| formula | symmetry | case | functional | remark | result |
|---|---|---|---|---|---|
| PtAl2 | Fm-3m | Sb on Pt's site | DFT (r2SCAN) | - | partial charge on antimony from Bader analysis -2.29 e; Sb magnetic moment 0 μB; relaxation volume 13.9 Å^3; minimum Sb-Al distance 2.79 Å |
| rhodium aluminide | Pm-3m | Sb diffusion via vacancies, starting from Sb_Rh + V_Rh, lowest-energy pair with Sb moved to the Al site | DFT (r2SCAN) | - | Bader atomic charge of antimony in the transition-state configuration -1.00 e; magnetic moment of Sb at the transition state 0 μB; defect relaxation volume in the saddle-point configuration 16.2 Å^3; d_min(Sb-Al) at the TS 2.67 Å; d_min(Sb-Rh) at the TS 2.80 Å |
| aluminium antimonide | F-43m | - | DFT (r2SCAN) | - | Bader charge of Sb on the site beside 4 Al -1.75 e; Bader charge of Al on the site beside 4 Sb 1.75 e |
| iridium dioxide | P4_2/mnm | diffusion of interstitial Sb | DFT (r2SCAN) | a structure wasn't relaxed in its final electronic state | Bader charge on Sb in the most stable configuration 3.05 e; magnetic moment of Sb in the lowest-energy state 0 μB; ΔV_rel (ground state) 15.1 Å^3; closest Sb-O contact in the lowest-energy structure 1.97 Å |
| α-cristobalite SiO2(101) surface with 4.9 single silanol groups per nm² | - | Sb atom (in C10H28GeO2SbSi2; bonded to 2 Si and Ge) of the adsorbed product of the step O-Ge(OEt)3* + Sb(SiMe3)3 → O-Ge(OEt)2(Sb(SiMe3)2)* + SiMe3(OEt) (earlier: Ge(OEt)4 binds at O-H and loses OEt as EtOH), at a coverage of 0.61/nm² | r2SCAN on r2SCAN+rVV10 geometries | the product may have lower forms | Q_Bader of Sb (ground state) -0.27 e |
| zirconium monocarbide | Fm-3m | diffusion of interstitial Sb | DFT (r2SCAN) | - | Bader atomic charge of antimony in the transition-state configuration 0.60 e; magnetic moment of Sb at the transition state 0 μB; defect relaxation volume in the saddle-point configuration 31.5 Å^3; d_min(Sb-C) at the TS 2.01 Å; d_min(Sb-Zr) at the TS 2.39 Å |